Simulation summary

According to r2SCAN with HSE06 band edges, substitutional Mn on the Zn site (MnZn) in AlZnAsS [R3m] (growth conditions most conducive to defect formation) has a formation energy with Fermi level at valence band top (charge 0) of 0.14 eV. At the r2SCAN with HSE06 band edges level, substitutional S on the O site (SO) in anticotunnite lithium oxide (remark: further charges may be stable) shows a transition level below conduction band (0/-1) of 0.43 eV and a transition level below conduction band (-1/-2) of 0.27 eV. According to r2SCAN + SOC, the lanthanum titanium palladium antimonide La2TiPd3Sb4 [P-4m2] has an orbital moments (spins along c, La) of -0.008 μB, an orbital moments (spins along a, La) of -0.009 μB and an orbital moments (spins along a, Ti) of -0.045 μB. At the r2SCAN meta-GGA level, Au2NiAl [P4/mmm] shows a field gradient Vzz (Au) of -13.7 ×10²¹ V/m², a field gradient's asymmetry (Au) of 0.20, a quadrupole coupling size (Au) of 181 MHz and a highest NQR line (Au) of 91.0 MHz. At the r2SCAN + SOC level, the chromium palladium germanide CrPd14Ge [P4/mmm] shows a magnetic anisotropy constant of -0.0032 MJ/m³ and a magnetic anisotropy energy of -0.0047 meV per magnetic atom. At the r2SCAN meta-GGA level, Sr0.9Nb0.1O1.15 on top of GaP (remark: a learned potential made the glass; this method failed its lab check) shows an insulator density of 4.335 g/cm³ and an insulator's optical permittivity of 3.339. At the r2SCAN + SOC level, Hf2Co3Zn2 [C2/m] shows an orbital moments (spins along [0.73 0 1], Hf) of -0.009 μB and an orbital moments (spins along [1 0 −0.64], Hf) of -0.012 μB. At the r2SCAN meta-GGA level, MgAg2AsS4 [I-4] shows an elastic constant (C16) of -3.1 GPa. According to HSE06 + SOC, holes in barium metasilicate [C2/c] (remark: The holes are so heavy that they may hop rather than move in bands, which the calculation assumes) has a Seebeck coefficient at 300 K (doping 1e+21 per cm³) of 137 μV/K. At the r2SCAN + SOC level, intermetallic NbNiPd6 [Fmmm] shows a magnetic anisotropy constant of 0.040 MJ/m³ and a magnetic anisotropy energy of 0.029 meV per magnetic atom. At the r2SCAN + SOC level, MoWTe3Se [P-6m2] shows a valence spin splitting of 510 meV. At the HSE06 + SOC level, holes in strontium aluminum antimonide SrAl2Sb2 [R-3m] shows a Seebeck coefficient at 900 K (doping 1e+18 per cm³) of -12 μV/K.